La3MgN3 (lanthanum magnesium nitride) (space group No. 123) by r²SCAN → nearest neighbours (Mg–N) 2.21 Å, nearest neighbours (La–N) 2.58 Å
LiTlCdBr4 (lithium thallium cadmium bromide) (space group No. 11) by r2SCAN+rVV10 → nearest neighbours (Li–Br) 2.48 Å, nearest neighbours (Cd–Br) 2.58 Å, nearest neighbours (Tl–Br) 3.28 Å
FOV (space group No. 62) by r2SCAN+U → nearest neighbours (V–O) 1.99 Å, nearest neighbours (V–F) 2.12 Å
Y3CuAg2 (space group P4/mmm) by r²SCAN → nearest neighbours (Y–Cu) 3.03 Å, nearest neighbours (Y–Ag) 3.12 Å
MgCdSnCl6 (magnesium cadmium tin chloride) (space group No. 163) by r2SCAN+rVV10 → nearest neighbours (Mg–Cl) 2.50 Å, nearest neighbours (Cd–Cl) 2.62 Å, nearest neighbours (Sn–Cl) 2.85 Å
CaMg4Ga (space group Pmma) by r²SCAN → nearest neighbours (Mg–Ga) 2.70 Å, nearest neighbours (Ca–Ga) 3.05 Å
V6CrSi (space group Amm2) by r²SCAN → nearest neighbours (V–V) 2.51 Å, nearest neighbours (V–Cr) 2.52 Å, nearest neighbours (V–Si) 2.55 Å
ScTi2Ga2 (space group P4/mbm) by r²SCAN → nearest neighbours (Ga–Ga) 2.57 Å, nearest neighbours (Ti–Ga) 2.66 Å, nearest neighbours (Sc–Ga) 2.86 Å
Na2SnTeO6 (space group P21/c) by r²SCAN → nearest neighbours (Te–O) 1.92 Å, nearest neighbours (Sn–O) 2.05 Å, nearest neighbours (Na–O) 2.30 Å
NiRh12Ir3 intermetallic (space group No. 123) by r²SCAN → nearest neighbours (Ni–Rh) 2.65 Å, nearest neighbours (Rh–Rh) 2.65 Å, nearest neighbours (Rh–Ir) 2.67 Å
Na5AgP2 (sodium silver phosphide) (space group No. 194) by r²SCAN → nearest neighbours (Ag–P) 2.38 Å, nearest neighbours (Na–P) 2.87 Å, nearest neighbours (Na–Ag) 2.88 Å
BiGe2Rh5Y2 (space group No. 127) by r²SCAN → nearest neighbours (Rh–Ge) 2.47 Å, nearest neighbours (Y–Ge) 2.83 Å, nearest neighbours (Rh–Bi) 2.90 Å
Ca2Au3Sn5 (space group Cmc21) by r²SCAN → nearest neighbours (Au–Sn) 2.75 Å, nearest neighbours (Ca–Au) 3.07 Å, nearest neighbours (Ca–Sn) 3.26 Å
CsKInCl3 (cesium potassium indium chloride) (space group No. 12) by r2SCAN+rVV10 → nearest neighbours (In–Cl) 2.74 Å, nearest neighbours (K–Cl) 3.02 Å, nearest neighbours (Cs–Cl) 3.36 Å
HfRhIrSn intermetallic (space group No. 216) by r²SCAN → nearest neighbours (Hf–Ir) 2.81 Å, nearest neighbours (Hf–Rh) 2.81 Å, nearest neighbours (Rh–Sn) 2.81 Å
LaNi4As2 (lanthanum nickel arsenide) (space group No. 166) by r²SCAN → nearest neighbours (Ni–As) 2.33 Å, nearest neighbours (La–As) 3.08 Å
AgOSSb (space group No. 57) by r²SCAN → nearest neighbours (Sb–O) 2.07 Å, nearest neighbours (Sb–S) 2.45 Å, nearest neighbours (Ag–S) 2.48 Å
Ba2ZnBi5 (space group I4mm) by r2SCAN+rVV10 → nearest neighbours (Zn–Bi) 2.85 Å, nearest neighbours (Ba–Bi) 3.63 Å
Li3Al2RhO6 (lithium aluminum rhodium oxide) (space group No. 12) by r²SCAN → nearest neighbours (Al–O) 1.92 Å, nearest neighbours (Li–O) 2.04 Å, nearest neighbours (Rh–O) 2.05 Å
Ba2NiSb2 (space group C2/m) by r2SCAN+rVV10 → nearest neighbours (Ni–Sb) 2.48 Å, nearest neighbours (Ba–Sb) 3.50 Å
La2Ni3AgSi4 (lanthanum nickel silver silicide) (space group No. 115) by r²SCAN → nearest neighbours (Ni–Si) 2.36 Å, nearest neighbours (Ag–Si) 2.50 Å, nearest neighbours (La–Si) 3.15 Å
FN3O2S (space group No. 9) by r2SCAN+rVV10 → nearest neighbours (N–N) 1.12 Å, nearest neighbours (S–O) 1.42 Å, nearest neighbours (S–F) 1.56 Å
Mn3Pt7 (space group C2/m) by r²SCAN → nearest neighbours (Mn–Pt) 2.73 Å
Li3RhF6 (space group R-3) by r²SCAN → nearest neighbours (Li–F) 1.92 Å, nearest neighbours (Rh–F) 1.97 Å